First-principles data

formula & symmetry & system & theory & result \\
\hline
AgSn & P63/mmc & - & PBEsol & V/N 22 Å³/atom \\
In2AlN3 & No. 36 & biaxial ε∥ = +3%, (001) plane & HSE06@PBE & theoretical band gap 1.3 eV \\